At the PBE level, RuFeCTe (Pmn21) (remark: doubtful: it includes the strain energy of another functional's geometry) shows a formation energy of 0.28 eV per atom.

As measured, bulk InP (zinc blende, F-43m) has a band gap of 1.34 eV (300 K). According to PBE, the ZB indium phosphide(110) surface (4.2 Å film) has a calculated smallest direct gap of 2.111 eV.

At the PET-OMat-S (machine-learned potential) level, a neutral Se interstitial in Sc2ZrAs2Se2 (Pmmm) (28-atom cell, from the pure elements) shows a formation energy of 0.14 eV.

At the LDA level, hexagonal ZrMoN2 (P-6m2, no. 187) (remark: doubtful: it includes the strain energy of another functional's geometry) shows a formation energy of -1.54 eV per atom.

At the HSE06@PBE level, the monoclinic Cd4SSe3(010) surface (Cm, no. 8) (6.5 Å film) shows an electron affinity of 3.95 eV.

At the HSE06 level, monoclinic Pb2Sn2S2TeSe (Pm, no. 6) (remark: doubtful: it includes the strain energy of another functional's geometry) shows an energy of mixing from PbSnSSe and PbSnSTe in the R3m structure of 5.526 meV/atom.

According to LDA, the trigonal In3PAs2(11-20) surface (P3m1, no. 156) (6.5 Å film) has an ionization potential of 5.19 eV.

At the AM05 level, the neutral C vacancy (V_C) in trigonal Ti2HfCN2 (P-3m1, no. 164) (24-atom cell) shows a density of states within about 0.4 eV of the Fermi level of 0.344 states/eV per atom.

According to PBE+D3(BJ), an ultrathin sheet of epsilon-gallium telluride (1 layer) has an electron affinity of 3.80 eV.

According to PBEsol, cubic BaSrNiAsO6 (F-43m, no. 216) (remark: doubtful) has a density of states within about 0.4 eV of the Fermi level of 0.402 states/eV per atom.

According to PET-OMAD-S+D3(BJ) (machine-learned potential), tetragonal ZnCdS2 (P-4m2, no. 115) has a shear modulus (Hill average) of 23.33 GPa, a Young's modulus (Hill average) of 63.21 GPa, an energy of mixing from ZnS and CdS in the F-43m structure of 14.04 meV/atom, a Poisson's ratio (Hill average) of 0.355, a longitudinal speed of sound in a polycrystal of 4.681 km/s and a transverse speed of sound in a polycrystal of 2.220 km/s.

According to PBEsol, Sn3SiGeC3 (P3m1) has a density of states within about 0.4 eV of the Fermi level of 0.205 states/eV per atom.

Experimentally, GeO2 (P3221) has a band gap of 6.6 eV (hexagonal, quartz type). According to optB88-vdW, alpha-quartz GeO2 (P3221) has a calculated band gap of 3.19 eV.

According to PBE, the tetragonal Fe2CoNi(110) surface (P4/mmm, no. 123) (6.2 Å film) has a mean distance to the nearest neighbour of 2.410 Å, a distance between the film's outermost nuclei of 4.190 Å and a shortest distance between two atoms of 2.352 Å.

According to r²SCAN, a substitutional F impurity at the O site (F_O) (site 3 of 3) in a sheet of SbAsO4 (1 in 16) (remark: doubtful) has an electron affinity of 4.90 eV.

According to PBE, rhombohedral Ga2Al2P3As (R3m, no. 160) has a lattice constant a of 3.934 Å, a lattice constant c of 38.54 Å, a density of 3.483 g/cm³, a mean distance to the nearest neighbour of 2.393 Å and a shortest distance between two atoms of 2.380 Å.